1. RbLiY2O4 (Cmcm): DFT (r2SCAN) energy of formation -3.07 eV/atom
2. Na2Mn2VSe4 (C2/m): DFT (r2SCAN) calculated least direct gap 1.54 eV
3. Cm2MoN4 (Fddd): DFT (r2SCAN) energy above hull 0.0 meV/atom, cohesive energy 5.85 eV/atom, density 9.83 g/cm³, net moment 0.00 μB per formula unit, formation energy with spin-orbit coupling -1.220 eV/atom
4. Cu2AuZn (Pmm2): DFT (r2SCAN) unscreened plasma energy of free electrons 8.39 eV, least unscreened plasma energy over polarisations 8.29 eV, plasmonic quality −ε1/ε2 at 633 nm 3.6, sunlight absorbed by an opaque piece 19 %, daylight through a 10 nm film 48 %, width of hyperbolic range 0.00 eV
5. C11H8F7N2O3PS (Pc): r²SCAN+rVV10 electrons per atom (filled shells, F 2p) 5.3, band centre from the valence band top (filled shells, F 2p) -4.97 eV
6. Cs2Pb(SO4)2 (R-3m): DFT (r2SCAN) energy of formation -1.82 eV/atom
7. YFeCuGe2 (I-4m2): DFT (r2SCAN) states at the Fermi level per eV per atom of its element (Y 4d) 0.61, states at the Fermi level per eV per atom of its element (Fe 3d) 0.99, states at the Fermi level per eV per atom of its element (Cu 3d) 0.082, states at the Fermi level per eV per atom of its element (Ge 4s) 0.028, states at the Fermi level per eV per atom of its element (Ge 4p) 0.16
8. Ca2GeP2 (P21/c): hybrid DFT (HSE06) calculated band gap 0.97 eV
9. Sc2MgRh2 (Immm): DFT (r2SCAN) mean Bader basin volume (Sc) 11.7 Å³, mean Bader basin volume (Mg) 6.5 Å³, mean Bader basin volume (Rh) 30.3 Å³
10. C2H14F4O5SZr (P-1): r²SCAN + spin-orbit coupling valence spin splitting 0.00 meV, valence spin splitting coefficient α 0.00 eV Å, conduction spin splitting 0.00 meV, conduction spin splitting coefficient α 0.00 eV Å
11. TlBaMnCl5 (C2/c): r²SCAN+U+rVV10 sizes of spin moments (with spin-orbit coupling, Mn) 4.35 μB
12. Cr3Rh4 (C2/m): DFT (r2SCAN) calculated band gap 0.00 eV